DFT results

Calculations on one Ar atom in Y2O3 in non-crystalline form (at the bottleneck of one simulation cell, centered 1.89 Å from the nearest atom of the unperturbed glass, shortest guest–host contact Ar···O 2.43 Å) with transition-state theory on r2SCAN+rVV10 (remark: not checked against measurements; a learned potential made the glass; bonds of the glass change; the gas only turns or shifts at the saddle; the barrier is only a lower bound for its path; a lower path may be missing; uncertain by an order of magnitude or more; a real film may be far more permeable) yield a log10 P at 25 °C for that cell (dilute-gas permeability P in mol/(m·s·Pa)) of -82.1, a log10 P at 200 °C for that cell (dilute-gas permeability P in mol/(m·s·Pa)) of -57.0 and a log10 P at 400 °C for that cell (dilute-gas permeability P in mol/(m·s·Pa)) of -44.2.
With LC-ωPBE-D3(BJ)/SMD//B3LYP-D4, we obtain for the wet-etch step in which aqueous F⁻ breaks the Ta-O bond of the Ta2O5 cluster model TaO(OH)2-OTaO(OH)2 (with 1 additional explicit H₂O, etchant 1 mol/L, path beginning with the incoming ligand binding to the metal) (remark: this method missed its lab check; includes the metal's uptake of water; the metal may hold too few waters; with so few waters the separated reactants lie too high, so the etchant seems too reactive; forms with a further bridge, which can be much lower, were left out) a ΔG_RC relative to isolated reactants (T = 25 °C) of -39.8 kJ/mol, a G_rel of the intermediate after coordination of a new non-water ligand to the metal and before bond cleavage (25 °C, reference: separated reactants) of -98.9 kJ/mol, a Gibbs free energy of TS2 (Ta–O bond cleavage) relative to the separated reactants at 25 °C of -50.8 kJ/mol and a product-complex free energy at 25 °C, referenced to the free reactants of -52.9 kJ/mol.
With harmonic transition-state theory on optB88-vdW//rev-vdW-DF2, we obtain for Ta(CH3OH)(CH3O)(NH2)(ads) → Ta(CH3O)(NH2)(ads) + CH3OH(ads) on ε-TaN(10-11) (N termination) (remark: the same calculation in rev-vdW-DF2 missed its lab check on barriers) a log10 of the forward rate constant in s⁻¹ at 200 °C of 7.8, a log10 of the forward rate constant in s⁻¹ at 300 °C of 9.0, a log10 of the forward rate constant in s⁻¹ at 400 °C of 9.8 and a log10(k_rev/s⁻¹) at 300 °C, per site at unit coverages of 4.8.
With r²SCAN, we obtain for the H interstitial at SiO2/polar Al0.25Ga0.75N interfaces (2.6 Å from interface 2 toward the Al0.25Ga0.75N bulk, N-polar Al0.25Ga0.75N(000-1) in contact with SiO2, +1 charge state bonded to 1 N, -1 charge state bonded to 3 Al) (remark: one site in one model; shallow levels aren't counted; its depth differs with its charge) a q(E_F = E_VBM), Al0.25Ga0.75N of 1 e and a most stable defect charge when the Fermi energy is at the bottom of the Al0.25Ga0.75N conduction band of -1 e.